Computed values

Task: estimate the DFT (r2SCAN) result for tetragonal MnCuAs (P4/nmm).
Answer: magnetic moment 0.00 Bohr magnetons per atom